First-principles data

When Zr3S2Se2Te2 (C2, #5) is calculated with r²SCAN+D3(BJ), the volume is 27.2 Å³ per atom.